Simulation summary

InGaZnO4 in a low-density amorphous state at 5.53 g/cm³, O atom (bonded to 2 In, 1 Ga and 1 Zn at 1.90 to 2.40 Å), quenched sample no. 1, free of defects
functional: LAK on r²SCAN geometries
remark: such values missed their lab check; a learned potential made the glass
¹⁷O quadrupole coupling C_Q (eQV_zz/h): 2.70 MHz